Compound; Space group; Case; Theory; Result
zirconium gold tin carbide Zr₄AuSnC₂; P6̄m2; neutral carbon self-interstitial, 32-atom simulation cell; SOGGA; density of states N(E) averaged over approximately E_F ± 0.4 eV 0.454 states/eV per atom
Pt4Cu5; I4/mmm; -; DFT (PBEsol); density of states N(E) averaged over approximately E_F ± 0.4 eV 0.770 states/eV per atom
lithium barium tantalum oxide LiBa₃Ta₂O₉; P3̄m1; -; LAK; density of states N(E) averaged over approximately E_F ± 0.4 eV 0.625 states/eV per atom
W3MoN4; Pmn21; neutral N vacancy (next to 1 Mo and 5 W), 32-atom cell; DFT (r2SCAN); density of states N(E) averaged over approximately E_F ± 0.4 eV 0.446 states/eV per atom
intermetallic LaRuPd₂Al₄; R3̄m; -; HSEsol; density of states N(E) averaged over approximately E_F ± 0.4 eV 0.324 states/eV per atom
intermetallic ZrNbRu₂; P4/mmm; neutral antisite niobium on the zirconium sublattice, 32-atom simulation cell; hybrid DFT (HSE06); density of states N(E) averaged over approximately E_F ± 0.4 eV 0.535 states/eV per atom
Nb6WIr; Amm2; neutral W-on-Ir antisite, 32-atom cell; N12; density of states N(E) averaged over approximately E_F ± 0.4 eV 0.837 states/eV per atom
Ni3PdGe4; Cc; -; DFT (r2SCAN); "density of states N(E) averaged over approximately E_F ± 0.4 eV 0.306 states/eV per atom; mixing enthalpy with respect to Pnma NiGe and Pnma PdGe 27.33 meV/atom"